Simulation summary

1. PdIn₂ (space group I4/mcm): r2SCAN+rVV10 ρ 9.23 g/cc, signed distance to the hull of all other phases (positive above) 49 meV per atom, cohesive energy E_c 3.69 eV atom⁻¹, N(E_F) 0.38 per eV per atom
2. CsIr₂As₂ (space group I4/mmm): GGA-PBEsol ρ 9.52 g/cc, N(E_F) 0.27 per eV per atom
3. Pd2InAl (space group Fm-3m): r²SCAN ρ 9.27 g/cc, signed distance to the hull of all other phases (positive above) 82 meV per atom, cohesive energy E_c 4.22 eV atom⁻¹, N(E_F) 0.30 per eV per atom
4. Li₃IrPd₂ (space group P-3m1): r²SCAN ρ 8.72 g/cc, N(E_F) 0.46 per eV per atom
5. Nb₂MoAu₂ (space group I4/mmm): r²SCAN ρ 13.09 g/cc, signed distance to the hull of all other phases (positive above) -26 meV per atom, cohesive energy E_c 5.25 eV atom⁻¹, N(E_F) 0.53 per eV per atom
6. SrZn₂Ge₂ (space group I4/mmm): r²SCAN ρ 5.96 g/cc, signed distance to the hull of all other phases (positive above) -14 meV per atom, cohesive energy E_c 2.92 eV atom⁻¹, N(E_F) 0.17 per eV per atom
7. YRu₂Si₂ (space group I4/mmm): r²SCAN ρ 6.97 g/cc, signed distance to the hull of all other phases (positive above) -171 meV per atom, cohesive energy E_c 6.18 eV atom⁻¹, N(E_F) 0.42 per eV per atom
8. ZrNb₂O₆F₂ (space group Cmm2): r²SCAN ρ 4.09 g/cc, cohesive energy E_c 6.57 eV atom⁻¹
9. Zr₄Sb₃ (space group I-43d): r²SCAN ρ 7.52 g/cc, signed distance to the hull of all other phases (positive above) 41 meV per atom, cohesive energy E_c 5.13 eV atom⁻¹, N(E_F) 0.72 per eV per atom
10. BaSi₄ (space group R-3m): r²SCAN ρ 3.50 g/cc, cohesive energy E_c 4.30 eV atom⁻¹, N(E_F) 0.144 per eV per atom
11. BiAsO4 (space group I41/amd): vdW-DF-cx ρ 6.74 g/cc, signed distance to the hull of all other phases (positive above) 31 meV per atom [observed: BiAsO4 (phase not stated): density 7.14 g/cm³]
12. ScGeH (space group Pnma): r²SCAN ρ 4.97 g/cc, signed distance to the hull of all other phases (positive above) 48 meV per atom, cohesive energy E_c 4.04 eV atom⁻¹, N(E_F) 0.24 per eV per atom